Calculated properties

LaIrZnSnGe in P4/nmm, no. 129, (101) facet; RPBE; RPBE adsorption energy of CH3: 0.91 eV
Heusler YPd2Sn; r2SCAN+rVV10; formation enthalpy: -0.91 eV atom⁻¹
CsFeF4 in P4/mmm; r2SCAN meta-GGA; calculated density: 4.35 g/cc; energy relative to competing phases: -11 meV per atom; E_coh per atom: 4.31 eV atom⁻¹
TiP2O7 in P21, no. 4; G₀W₀@r2SCAN; calculated fundamental band gap from G₀W₀: 5.73 eV
RbCu6Sb2 in R-3m, no. 166; r2SCAN meta-GGA; calculated density: 6.13 g/cc; energy relative to competing phases: 98 meV per atom; E_coh per atom: 3.29 eV atom⁻¹; DOS at EF: 0.21 per eV per atom
TlSbO2 in P2/c; r2SCAN+rVV10; magnetic moment per atom: 0.00 μ_B/atom
LiRu2Al3 in P4/mmm, no. 123; r2SCAN+rVV10; volume per atom: 13.7 Å³ per atom
Ba3PdO in Pnma, no. 62, compare: mixture; DFT (PBEsol); DFT energy gap at the PBEsol level: 0.00 eV
Ti2CuCd in P4mm, no. 99; r2SCAN meta-GGA; formation enthalpy: -0.09 eV atom⁻¹
YCu2PbP2 in P-3m1, no. 164; r2SCAN meta-GGA; calculated density: 7.12 g/cc; E_coh per atom: 4.25 eV atom⁻¹; DOS at EF: 0.272 per eV per atom
PbBiTcO7 in P-3, no. 147; r2SCAN+rVV10; calculated density: 6.24 g/cc; energy relative to competing phases: 55 meV per atom; E_coh per atom: 4.53 eV atom⁻¹
Ba3Pd2Tl in P-3m1, no. 164; r2SCAN meta-GGA; magnetic moment per atom: 0.00 μ_B/atom